formula, space group, method, result
Al2PZr6, P-62m, r²SCAN, mean Bader charge (Zr) 0.83 e; mean Bader charge (Al) -1.43 e; mean Bader charge (P) -2.10 e
Hf6CoCu, I4/mmm, r²SCAN, quadrupole coupling size (Cu) 9.72 MHz; highest NQR line (Cu) 4.86 MHz
C3Cl4Se2, P2_1/m, r2SCAN+rVV10, electron density of states mass 4.2 m_e; effective density of conduction states at 300 K 2.2e+20 per cm³; distance to the next conduction band 0.16 eV; hole mass 1.4 m_e; hole density of states mass 6.9 m_e; effective density of valence states at 300 K 4.6e+20 per cm³
Au2Ba2Sn, C2/c, r²SCAN, "electrons per atom (filled shells, Sn 5p) 3.8; band centre from the Fermi level (filled shells, Sn 5p) -1.90 eV"
B4BaO12Sb2, C2/c, r²SCAN, bulk modulus 86 GPa
ordered Cs0.5Rb0.5PbSb, P3m1, HSE, calculated least direct gap 0.83 eV; calculated band gap with spin-orbit coupling 0.29 eV; calculated least direct gap with spin-orbit coupling 0.31 eV
ScTc2U, P4/mmm, r²SCAN, "electrons per atom (filled shells, U 6d) 3.2; band centre from the Fermi level (filled shells, U 6d) -3.08 eV; electrons per atom (filled shells, U 5f) 2.8; band centre from the Fermi level (filled shells, U 5f) -1.44 eV; electrons per atom (filled shells, Sc 3d) 1.7; band centre from the Fermi level (filled shells, Sc 3d) -1.89 eV"
Li5O5Th, C2/m, r²SCAN, resistivity times mean free path along worst axis 185 ×10⁻¹⁶ Ω m²; spin polarisation of current -100 %
Pb2PaCl8, C2/m, r2SCAN+rVV10, electron density of states mass 9.7 m_e; effective density of conduction states at 300 K 7.6e+20 per cm³; distance to the next conduction band of its spin 0.10 eV; distance to the conduction bottom of the other spin 0.20 eV; hole density of states mass 18 m_e; effective density of valence states at 300 K 2e+21 per cm³
Rh4VZn3, Pmmm, r²SCAN, "electrons per atom (filled shells, V 3d) 3.7; band centre from the Fermi level (filled shells, V 3d) -2.94 eV; electrons per atom (filled shells, Rh 4d) 8.6; band centre from the Fermi level (filled shells, Rh 4d) -2.62 eV; electrons per atom (filled shells, Zn 3d) 10; band centre from the Fermi level (filled shells, Zn 3d) -7.00 eV"
TbNi(SO4)(OH)3, P212121, r2SCAN+U, electron mass (along a) 37 m_e; electron mass (along b) 46 m_e
MgSn2, Fddd, r²SCAN, states at the Fermi level per eV per atom of its element (Sn 5s) 0.079; states at the Fermi level per eV per atom of its element (Sn 5p) 0.46